Calculated properties

Crystal, Space group, Case, Functional, Remark, Result
Zn at an W site in a-Ta40W35Si25, -, mean value over the sites sampled, RPBE on r2SCAN geometries, not checked against measurements; a learned potential made the glass; only 1 site gave a value; sites were chosen for an easy hop of the host's atom, "energy gained on bringing a W vacancy from far away to a neighbouring site 0.13 eV; barrier to jump into a neighbouring W vacancy 1.67 eV; Ea(vacancy hop) − Ea(W self-hop), from barrier difference minus vacancy binding -1.05 eV"
anatase titanium dioxide, "I4_1/amd, no. 141", "Sc_Ti center, spin magnetic moments of 1 and 0 μB in charge states 0 and -1, respectively", HSE06, the same atoms are lower as another defect; from an extrapolated curve; such values missed their lab check, "reorganisation energy λ for q = 0, starting at the q = -1 equilibrium geometry 1.17 eV; HR factor, q = 0, starting at the q = -1 geometry 27"
(N2)_i in amorphous In–Ga–Zn–O (In:Ga:Zn = 2:3:1), -, mean over near-void sites, HISS, a learned potential made the glass; not checked against measurements; a lower hop is often missed; one hop doesn't show how mobile it is, "lowest Em (single N2 hop, q = 0) 2.17 eV"
ceria, "Fm-3m, no. 225", "fluorite, sheared on the (001) plane in the [110] direction, all other stresses relaxed to zero", r2SCAN, past the first instability in r2SCAN, "bond distance r_Ce–O (bond with the largest elongation, shear strain 21%) 2.612 angstrom"
MgO, Fm-3m, "Tc on Mg's site, charge +1, spin 1, about D4h symmetry, nucleus: Tc with 6 O at 2.05 to 2.12 Å, part of the defect and with the most spin", PBEsol on HSE06 geometries, -, integrated spin magnetization in the atom's Voronoi volume 1.537 electrons
protolytic elimination of C2H6 from Ga(C2H5)F2 + HF to form GaF3 in the gas phase, -, -, transition-state theory with Eckart tunneling on CCSD(T)//ωB97X-D3(BJ), "the same calculation in ωB97M-V missed its lab check on rates; its basis overbinds saddles with such heavy atoms, so the barrier is probably too low", decadic logarithm of the reaction rate constant in cm³ per molecule per second at 100 °C in the high-pressure limit -20.8; decadic logarithm of the reaction rate constant in cm³ per molecule per second at 200 °C in the high-pressure limit -19.2; decadic logarithm of the reaction rate constant in cm³ per molecule per second at 300 °C in the high-pressure limit -18.2; decadic logarithm of the reaction rate constant in cm³ per molecule per second at 400 °C in the high-pressure limit -17.4
vacant Ga site with added H near the interface between amorphous HfO2 and the amorphous InGaZnO4 beneath it, -, "depth in a-InGaZnO4 = 1.0 Å, relative to interface 1", HISS, one site in one model; the glass itself may hold the carrier; the defect moves or rebonds away from this site; includes a wider rearrangement of the stack; the same calculation in HSE06 missed its lab check, "E(0/-2) − EV, with EV of amorphous InGaZnO4 3.08 eV"
zincblende gallium phosphide, "F-43m, no. 216", "Ta_Ga center, net charge 0, total spin 1, approximate point group Td", HSE06, -, total gallium spin population 0.31 electrons; total phosphorus spin population 0.31 electrons; total tantalum spin population 1.38 electrons
gaseous VBr, -, name: vanadium monobromide, G0W0@ωB97X-D3(BJ)//ωB97X-D3(BJ), not checked against measurements, "EB of occupied level 1 (numbered from the HOMO, degenerate levels grouped) 7.5 eV; EB of occupied level 2 (numbered from the HOMO, degenerate levels grouped) 8.4 eV; EB of occupied level 3 (numbered from the HOMO, degenerate levels grouped) 9.5 eV; EB of occupied level 4 (numbered from the HOMO, degenerate levels grouped) 9.8 eV; EB of occupied level 5 (numbered from the HOMO, degenerate levels grouped) 10.3 eV; EB of occupied level 6 (numbered from the HOMO, degenerate levels grouped) 10.7 eV"
molybdenum monocarbide, "P-6m2, no. 187", "vacancy-mediated Li diffusion, substituting for Mo, as a complex with a vacant Mo site", r2SCAN, not checked against measurements; activation energies built on it missed their lab check, "in-plane migration barrier, (001) plane 2.35 eV; upper bound on the migration barrier for three-dimensional diffusion 3.31 eV; energy of the highest solute–vacancy exchange transition state above the lowest-energy solute–vacancy pair 0.73 eV"
Si(111)–Si3N4 interface, -, N atom (bonded to 1 H at 1.04 Å and 3 Si at 1.79 to 1.90 Å; 5.2 Å from the defect's centre; 1.6 Å into the amorphous Si3N4 from the interface) at an N vacancy (charge +1; 1.2 Å into the amorphous Si3N4 from the interface) in a stack, PBEsol ΔSCF on HSE06 geometries, atoms' shifts narrowly missed their lab check; one small model of the interface; atoms move off their sites, "N 1s core-level shift (CLS) referenced to the same atom in the defect-free cell 1.84 eV; initial-state part of the defect-induced N 1s BE shift (same atom, with vs. without the defect) 2.10 eV; final-state contribution to the N 1s core-level shift relative to the same atom without the defect -0.26 eV"
a-In-Zn-O (cation ratio In:Zn = 2:1), -, "Zn atom (bonded to 4 O at 1.92 to 2.05 Å), defect-free quenched configuration #8", LAK on r2SCAN geometries, such values missed their lab check; a learned potential made the glass, ⁶⁷Zn quadrupole coupling constant (C_Q) 25.1 MHz
amorphous In-Ga-Zn oxide (In:Ga:Zn = 1:3:6), -, "O atom (bonded to 3 Zn; to 4 Zn without the defect; 3.97 Å from the defect) at interstitial H (charge +1; as a hydroxyl; nearest metals Zn at 2.4 Å, Zn at 2.4 Å, Zn at 2.5 Å, Ga at 2.6 Å and Zn at 2.6 Å)", r2SCAN, such values missed their lab check; a learned potential made the glass, oxygen-17 quadrupolar coupling C_Q 2.88 MHz; quadrupolar asymmetry parameter ηQ 0.56
uncovered (10-10) surface of hexagonal wurtzite-type ZnO, -, "ordered monolayer of the thiol C12H10S (R-SH → RS* + H*, R = biphenyl-4-yl, H* on a surface anion), molecular coverage 2.98 nm⁻², 1 per periodic cell", rev-vdW-DF2, this kind of calculation missed its lab check; such changes were mostly too negative, "work function change upon coating (vacuum level shift, no band bending) -0.71 eV"
Bi at an Cu site in a-Cu50Ta50, -, mean value over the sites sampled, RPBE on r2SCAN geometries, not checked against measurements; a learned potential made the glass; only 1 site gave a value; sites were chosen for an easy hop of the host's atom, energy gained on bringing a Cu vacancy from far away to a neighbouring site 0.12 eV; barrier to jump into a neighbouring Cu vacancy 0.79 eV
(110) surface of silicon with every outermost atom terminated by a single hydrogen atom, -, "etch step I2(g) → I (on the site's neighbour I) + I (on the site's neighbour Si), with the surface's Si-Si (the named bond) parted (the first reaction of I2 near the Si-Si chain bond of (*Si)(*SiH)SiI2; once the site has reacted with 1 HI), periodic slab with a lateral area of 1.25 nm²", RPBE//r2SCAN+rVV10, not checked against measurements, E_ads = E(surface + reactant) − E(surface) − E(reactant) -0.03 eV; reaction energy from separated reactants to product 0.82 eV
H_i near the interfaces of the ZrO2/SiO2/Si(001) stack, -, "1.4 Å into the amorphous SiO2 from interface 2, the first interface of SiO2 with ZrO2, bonded to 1 O at charge +1, bonded to 3 Zr at charge -1, Fermi level at the VBM of Si, against H2 molecules", HISS, one site in one model; not checked against measurements, formation energy for a defect charge of +1 -0.46 eV
"aqueous cleavage of the Sn-O bond of Sn(OH)3-OIn(OH)2(H2O) (a cluster model of an oxide of In, Ga, Zn or Sn, such as IGZO or ITO) by H2O2 (keeping its O-O bond)", -, "with 3 extra explicit water molecules and 1 M etchant, route where the new group first attaches to the metal", PBE0-D3(BJ)/SMD//B3LYP-D4, "this method missed its lab check; includes the metal's uptake of water; the metal may hold too few waters; forms with a further bridge, which can be much lower, were left out", "Gibbs free energy of the reactant complex relative to the separated reactants at 25 °C -79.4 kJ/mol; G_rel of the Sn–O bond-forming, H-transfer transition state TS1 (25 °C, zero at separated reactants) -53.7 kJ/mol; Gibbs free energy of the intermediate (bond intact, new non-water ligand on the metal) relative to the separated reactants at 25 °C -78.4 kJ/mol; ΔG_TS2 relative to the free reactants (Sn-O breaking, T = 25 °C) -38.6 kJ/mol; relative Gibbs energy of the post-reaction complex (25 °C, separated reactants as zero) -52.2 kJ/mol"
bare RuAl(110) surface, -, "ordered monolayer of the carboxylic acid C9H18O2 (R-COOH → RCOO* + ½ H2, R = octyl), molecular coverage 3.19 nm⁻², 2 per periodic cell", r2SCAN+rVV10 on rev-vdW-DF2 geometries, not checked against measurements; r2SCAN+rVV10's magnetism here may be an artefact, SAM formation energy per molecule vs the unfunctionalized surface and gas-phase precursor (negative if exothermic) -1.88 eV; substrate workfunction (WF) before SAM deposition 4.81 eV
β-Si3N4(0001) with NH2 and NH coverages of 6.0 and 6.0 nm⁻², -, "band of the symmetric C-H stretch of CH2 bonded to C and Si (mixed with the symmetric C-H stretch of CH3 bonded to O; one mode per cell) at the reacting site after the step N-H* + Si(nPr)(OMe)3 → N-Si(nPr)(OMe)2* + MeOH, lateral cell size 1.5 nm²", rev-vdW-DF2, such values missed their lab check in r2SCAN+rVV10; the product may have lower forms, band position (harmonic approximation) 2901 cm^-1
alpha-arsenic telluride, "C2/m, no. 12", "Re_As center, 4i Wyckoff site, 6 Te neighbours, mean distance 2.87 Å", r2SCAN+rVV10, this charge state isn't settled, minimum Re–Te interatomic distance in charge state +2 2.64 angstrom; off-centre displacement of the Re atom at charge +2 0.17 angstrom; minimum Re–Te interatomic distance in charge state +1 2.63 angstrom; off-centre displacement of the Re atom at charge +1 0.09 angstrom; minimum Re–Te interatomic distance in charge state 0 2.67 angstrom; off-centre displacement of the Re atom at charge 0 0.15 angstrom
adsorbate-free m-HfO2(-111), -, "etch step F2(g) → F (on 1 Hf) + F (on 2 Hf), with the surface's O-Hf and O-O formed, and Hf-O parted (F2 breaking its F-F bond), lateral cell area of 1.31 nm²", r2SCAN+rVV10, other bonds change too, "zero-point vibrational energy correction to the reaction energy, separated reactants to product 0.04 eV"
bare C54-TiSi2(001), -, "Si atom (bonded to 3 H and N, and to Ti of the surface) of intact adsorbed SiH3(NiPr2), coverage 0.64 per nm²", r2SCAN ΔSCF on r2SCAN+rVV10 geometries, "not checked against measurements; the thin slab distorts; the surface is metastable, as it has a lower form; a bond of the surface opens", "vacuum-referenced Si 2p3/2 BE shift (adsorbate-free substrate's work function added) from the gas-phase SiH3(NiPr2) value for Si with bonds to 3 H and N -2.38 eV; initial-state part of the Si 2p3/2 shift (relative to Si bonded to 3 H and N in gaseous SiH3(NiPr2), after adding the adsorbate-free surface's work function) 0.59 eV; final-state (screening) part of the Si 2p3/2 shift (relative to Si bonded to 3 H and N in gaseous SiH3(NiPr2), after adding the adsorbate-free surface's work function) -2.97 eV"
gaseous SOCl, -, name: chlorooxosulfur, binary-encounter-Bethe (BEB) theory on G0W0 levels//ωB97X-D3(BJ), not checked against measurements, total EI cross section (70 eV) 7.89 Å²; total EI cross section (100 eV) 7.75 Å²; total EI cross section (200 eV) 6.21 Å²; total EI cross section (500 eV) 3.66 Å²; total EI cross section (1000 eV) 2.22 Å²